First-principles data

Calculations on the gas-phase dissociative electron attachment e⁻ + MgMe(NH2) → MgMe⁻ + NH2 with ωB97M-V//ωB97X-D3(BJ) (remark: not checked against measurements) yield a thermochemical reaction threshold ΔE(0 K) of 2.80 eV. Calculations on the gas-phase dissociative ionization e⁻ + HfEtCl2 → HfEtCl + Cl⁺ + 2 e⁻ with ωB97M-V//ωB97X-D3(BJ) (remark: not checked against measurements; the spin-orbit correction may lower a closed shell slightly too much) yield a thermochemical reaction threshold ΔE(0 K) of 18.13 eV. Calculations on the gas-phase dissociative ionization e⁻ + AlMe(SMe) → AlMe⁺ + SMe + 2 e⁻ with B2GP-PLYP-D3(BJ)//ωB97X-D3(BJ) (remark: not checked against measurements) yield a thermochemical reaction threshold ΔE(0 K) of 10.02 eV. Calculations on electron-impact ion-pair formation from gas-phase ZrH3Cl giving ZrH3⁺ and Cl⁻ with CCSD(T)//ωB97X-D3(BJ) (remark: not checked against measurements) yield a thermochemical reaction threshold ΔE(0 K) of 9.19 eV.